Simulation summary

Q: What does DFT-r2SCAN give for SrIn₄ [C2/m]?
A: The colour CIELAB (L*) is 83, the colour CIELAB (a*) is 1, the colour CIELAB (b*) is -4 and the colour CIELAB (C*) is 4.

Q: What does DFT-r2SCAN give for CoRhPt₂ [Cmmm]?
A: The mean Bader charge (Co) is 0.65 e, the mean Bader charge (Rh) is 0.11 e and the mean Bader charge (Pt) is -0.38 e.